First-principles data

crystal, system, functional, remark, Zn 1s XPS binding energy shift (initial-state approximation) referenced to the mean of all Zn sites in the defect-free film [eV], initial-state Zn 1s core-level binding energy shift relative to the same atom in the defect-free structure [eV]
amorphous phase of In-Ga-Zn-O with 2:1:3 cation stoichiometry, "Zn atom (bonded to 4 O; 3.62 Å from the defect) at an O vacancy holding one H (charge -1; as H on metal; the missing O was bonded to 2 In, 1 Ga and 1 Zn; nearest metals In at 2.1 Å, Zn at 2.1 Å, Ga at 2.1 Å, In at 2.2 Å and Zn at 3.3 Å)", r²SCAN, "not checked against measurements; a learned potential made the glass; metals trap two of the electrons, and in HSE06 such forms are almost never as stable as charge +1; includes a lasting rearrangement of the glass; without the cell's charged background, about 0.2 eV higher per unit of positive charge; with the core hole its sign may differ", -0.14, -0.15
amorphous-phase InGaZnO4, "Zn atom (bonded to 4 O; 2.43 Å from the defect) at interstitial H (charge +1; as a hydroxyl; nearest metals Zn at 2.4 Å, In at 2.7 Å, In at 2.9 Å, Zn at 2.9 Å and In at 2.9 Å)", r²SCAN, "not checked against measurements; a learned potential made the glass; includes a lasting rearrangement of the glass; without the cell's charged background, about 0.2 eV higher per unit of positive charge; with the core hole its sign may differ", -0.16, -0.04
Ga-Zn-O in the amorphous phase (Ga:Zn at. ratio 1:5), "Zn atom (bonded to 4 O; 3.94 Å from the defect) at an O vacancy holding one H (charge -1; as H on metal; the missing O was bonded to 4 Zn; nearest metals Zn at 1.7 Å, Zn at 2.1 Å, Zn at 2.2 Å, Zn at 2.7 Å and Ga at 3.1 Å)", r²SCAN, "not checked against measurements; a learned potential made the glass; it may ionize in a larger cell; metals trap two of the electrons, and in HSE06 such forms are almost never as stable as charge +1; without the cell's charged background, about 0.2 eV higher per unit of positive charge; with the core hole its sign may differ", 0.35, 0.21
In-Zn-O in the amorphous phase (In:Zn at. ratio 1:5), "Zn atom (bonded to 4 O; 3.23 Å from the defect) at an O vacancy holding one H (charge -1; as H on metal; the missing O was bonded to 4 Zn; nearest metals Zn at 1.8 Å, Zn at 1.9 Å, Zn at 2.4 Å, Zn at 2.6 Å and Zn at 3.2 Å)", r²SCAN, "not checked against measurements; a learned potential made the glass; it may ionize in a larger cell; metals trap two of the electrons, and in HSE06 such forms are almost never as stable as charge +1; without the cell's charged background, about 0.2 eV higher per unit of positive charge; with the core hole its sign may differ", 0.22, 0.26
amorphous phase of In-Ga-Zn-O with 1:3:6 cation stoichiometry, "Zn atom (bonded to 3 O; to 4 O without the defect; 2.29 Å from the defect) at an O vacancy holding one H (charge +1; as H on metal; the missing O was bonded to 1 In, 1 Ga and 1 Zn; nearest metals Ga at 2.0 Å, Zn at 2.3 Å, In at 2.7 Å, Zn at 3.3 Å and Zn at 3.5 Å)", r²SCAN, "not checked against measurements; a learned potential made the glass; includes a lasting rearrangement of the glass; without the cell's charged background, about 0.2 eV higher per unit of positive charge; with the core hole its sign may differ", 0.97, 0.88
amorphous phase of In-Ga-Zn-O with 1:1:2 cation stoichiometry, "Zn atom (bonded to 4 O; 3.06 Å from the defect) at interstitial H (charge +1; as a hydroxyl; nearest metals Zn at 2.5 Å, Zn at 2.6 Å, In at 2.7 Å, In at 2.8 Å and Ga at 2.9 Å)", r²SCAN, "not checked against measurements; a learned potential made the glass; includes a lasting rearrangement of the glass; without the cell's charged background, about 0.2 eV higher per unit of positive charge; with the core hole its sign may differ", -0.21, -0.14
Ga-Zn-O in the amorphous phase (Ga:Zn at. ratio 1:1), "Zn atom (bonded to 4 O; 3.65 Å from the defect) at an O vacancy holding one H (charge -1; as H on metal; the missing O was bonded to 2 Ga and 2 Zn; nearest metals Ga at 1.5 Å, Ga at 1.6 Å, Zn at 1.9 Å, Zn at 2.4 Å and Zn at 2.9 Å)", r²SCAN, "not checked against measurements; a learned potential made the glass; metals trap two of the electrons, and in HSE06 such forms are almost never as stable as charge +1; without the cell's charged background, about 0.2 eV higher per unit of positive charge; with the core hole its sign may differ", -0.11, 0.22
amorphous In-Zn oxide (In:Zn = 1:1), "Zn atom (bonded to 4 O; 3.75 Å from the defect) at an O vacancy holding one H (charge +1; as H on metal; the missing O was bonded to 3 In and 1 Zn; nearest metals Zn at 2.0 Å, In at 2.2 Å, In at 2.2 Å, In at 2.7 Å and Zn at 3.3 Å)", r²SCAN, "not checked against measurements; a learned potential made the glass; without the cell's charged background, about 0.2 eV higher per unit of positive charge; with the core hole its sign may differ", -0.19, 0.07
amorphous phase of In-Ga-Zn-O with 1:1:4 cation stoichiometry, "Zn atom (neighbours O at 1.91, 2.03 and 2.13 Å; H at 1.63 Å; nearest metal Zn at 2.93 Å; 1.63 Å from the defect) at interstitial H (charge -1; as H on metal; nearest metals Zn at 1.6 Å, Zn at 2.0 Å, Zn at 2.5 Å, Zn at 2.7 Å and Zn at 3.1 Å)", r²SCAN, "not checked against measurements; a learned potential made the glass; usually not the lowest form at this charge; without the cell's charged background, about 0.2 eV higher per unit of positive charge; with the core hole its sign may differ", 0.28, 0.00
amorphous phase of In-Ga-Zn-O with 5:1:3 cation stoichiometry, "Zn atom (bonded to 5 O; to 4 O without the defect; 2.63 Å from the defect) at interstitial H (charge -1; as a hydroxyl; nearest metals Zn at 2.5 Å, Zn at 2.6 Å, Zn at 2.6 Å, In at 2.9 Å and In at 2.9 Å)", r²SCAN, "not checked against measurements; a learned potential made the glass; metals trap two of the electrons, and in HSE06 such forms are almost never as stable as charge +1; includes a lasting rearrangement of the glass; without the cell's charged background, about 0.2 eV higher per unit of positive charge; with the core hole its sign may differ", -0.16, -0.03
amorphous In-Ga-Zn oxide (In:Ga:Zn = 2:1:2), "Zn atom (bonded to 4 O; 3.46 Å from the defect) at interstitial H (charge -1; as H on metal; nearest metals Zn at 1.6 Å, In at 2.0 Å, Zn at 2.8 Å, Zn at 3.5 Å and Zn at 3.6 Å)", r²SCAN, "not checked against measurements; a learned potential made the glass; usually not the lowest form at this charge; without the cell's charged background, about 0.2 eV higher per unit of positive charge; with the core hole its sign may differ", -0.21, -0.06
amorphous phase of In-Ga-Zn-O with 1:2:1 cation stoichiometry, "Zn atom (bonded to 4 O; to 5 O without the defect; 2.53 Å from the defect) at an O vacancy holding one H (charge -1; as H on metal; the missing O was bonded to 1 In, 1 Ga and 1 Zn; nearest metals Ga at 1.7 Å, In at 2.1 Å, Zn at 2.5 Å, Ga at 2.9 Å and Ga at 3.1 Å)", r²SCAN, "not checked against measurements; a learned potential made the glass; it may ionize in a larger cell; metals trap two of the electrons, and in HSE06 such forms are almost never as stable as charge +1; without the cell's charged background, about 0.2 eV higher per unit of positive charge; with the core hole its sign may differ", 0.37, 0.23
amorphous phase of In-Ga-Zn-O with 2:1:1 cation stoichiometry, "Zn atom (bonded to 4 O; to 5 O without the defect; 3.45 Å from the defect) at interstitial H (charge -1; as a hydroxyl; nearest metals In at 2.5 Å, Zn at 2.6 Å, Ga at 2.6 Å, In at 2.6 Å and In at 3.0 Å)", r²SCAN, "not checked against measurements; a learned potential made the glass; it may ionize in a larger cell; metals trap two of the electrons, and in HSE06 such forms are almost never as stable as charge +1; includes a lasting rearrangement of the glass; without the cell's charged background, about 0.2 eV higher per unit of positive charge; with the core hole its sign may differ", -0.06, -0.02
amorphous phase of In-Ga-Zn-O with 1:3:2 cation stoichiometry, "Zn atom (bonded to 4 O; 2.77 Å from the defect) at interstitial H (charge +1; as a hydroxyl; nearest metals Ga at 2.4 Å, Zn at 2.5 Å, Zn at 2.8 Å, Zn at 2.9 Å and Zn at 2.9 Å)", r²SCAN, "not checked against measurements; a learned potential made the glass; without the cell's charged background, about 0.2 eV higher per unit of positive charge; with the core hole its sign may differ", -0.12, 0.11
In-Zn-O in the amorphous phase (In:Zn at. ratio 1:2), "Zn atom (bonded to 4 O; 3.98 Å from the defect) (the lower in shift of 2 such) at interstitial H (charge +1; as a hydroxyl; nearest metals Zn at 2.3 Å, In at 2.6 Å, In at 2.8 Å, In at 2.9 Å and Zn at 3.2 Å)", r²SCAN, "not checked against measurements; a learned potential made the glass; without the cell's charged background, about 0.2 eV higher per unit of positive charge; with the core hole its sign may differ", 0.07, 0.01
amorphous In-Ga-Zn oxide (In:Ga:Zn = 4:2:3), "Zn atom (bonded to 4 O; 3.05 Å from the defect) at interstitial H (charge -1; as H on metal; nearest metals Zn at 1.7 Å, In at 2.0 Å, Ga at 2.5 Å, Zn at 3.0 Å and In at 3.1 Å)", r²SCAN, "not checked against measurements; a learned potential made the glass; usually not the lowest form at this charge; includes a lasting rearrangement of the glass; without the cell's charged background, about 0.2 eV higher per unit of positive charge; with the core hole its sign may differ", 0.12, 0.18
amorphous phase of In-Ga-Zn-O with 3:1:2 cation stoichiometry, "Zn atom (bonded to 4 O; 3.38 Å from the defect) at an O vacancy holding two H (charge +2; as one H on metal and a hydroxyl; the missing O was bonded to 2 In and 1 Ga; nearest metals In at 2.1 Å, In at 2.4 Å, Ga at 2.4 Å, Ga at 3.2 Å and Zn at 3.5 Å)", r²SCAN, "not checked against measurements; a learned potential made the glass; without the cell's charged background, about 0.2 eV higher per unit of positive charge; with the core hole its sign may differ", 0.52, 0.21
amorphous phase of In-Ga-Zn-O with 4:1:1 cation stoichiometry, "Zn atom (neighbours O at 1.96, 2.04 and 2.04 Å; H at 1.75 Å; nearest metal In at 3.01 Å; 1.75 Å from the defect) at an O vacancy holding two H (charge 0; as two H on metals; the missing O was bonded to 2 In, 1 Ga and 1 Zn; nearest metals Ga at 2.0 Å, In at 2.4 Å, Zn at 2.4 Å, In at 2.5 Å and In at 3.2 Å)", r²SCAN, not checked against measurements; a learned potential made the glass; with the core hole its sign may differ, 0.68, 0.62
amorphous In-Zn oxide (In:Zn = 1:3), "Zn atom (bonded to 4 O; 3.95 Å from the defect) at an O vacancy (charge 0; the missing O was bonded to 1 In and 3 Zn; nearest metals Zn at 1.7 Å, Zn at 1.9 Å, In at 2.2 Å, Zn at 2.4 Å and Zn at 3.1 Å)", r²SCAN, not checked against measurements; a learned potential made the glass; it may ionize in a larger cell; with the core hole its sign may differ, -0.17, 0.00
amorphous Ga-Zn oxide (Ga:Zn = 1:2), "Zn atom (bonded to 4 O; 3.36 Å from the defect) at interstitial H (charge +1; as a hydroxyl; nearest metals Zn at 2.5 Å, Zn at 2.7 Å, Zn at 2.8 Å, Ga at 2.8 Å and Ga at 3.1 Å)", r²SCAN, "not checked against measurements; a learned potential made the glass; includes a lasting rearrangement of the glass; without the cell's charged background, about 0.2 eV higher per unit of positive charge; with the core hole its sign may differ", -0.22, -0.03
amorphous phase of In-Ga-Zn-O with 2:2:1 cation stoichiometry, "Zn atom (bonded to 4 O; 3.15 Å from the defect) at interstitial H (charge -1; as H on metal; nearest metals In at 1.9 Å, In at 2.0 Å, Zn at 2.5 Å, Ga at 2.7 Å and Zn at 3.1 Å)", r²SCAN, "not checked against measurements; a learned potential made the glass; usually not the lowest form at this charge; includes a lasting rearrangement of the glass; without the cell's charged background, about 0.2 eV higher per unit of positive charge; with the core hole its sign may differ", -0.02, 0.11
amorphous phase of In-Ga-Zn-O with 5:1:6 cation stoichiometry, "Zn atom (bonded to 4 O; 3.62 Å from the defect) at interstitial H (charge +1; as a hydroxyl; nearest metals Zn at 2.5 Å, Zn at 2.6 Å, In at 2.6 Å, In at 2.6 Å and In at 2.8 Å)", r²SCAN, "not checked against measurements; a learned potential made the glass; without the cell's charged background, about 0.2 eV higher per unit of positive charge; with the core hole its sign may differ", -0.11, 0.00